1. hydrogen interstitial near the heterointerface of an amorphous La$_2$O$_3$ film on amorphous SiO$_2$, in amorphous La$_2$O$_3$, 1.6 Å away from interface 2, relaxed coordination 1 × La + 1 × O in charge state +1 and 4 × La in charge state -1: HSE06 (remark: one site in one model; the H stays a proton, with its electrons on the stack's own atoms; this method missed its lab check) isotropic hyperfine coupling constant A$_{iso}$ of the 139La nucleus with the most spin density, charge state 0 384.2 MHz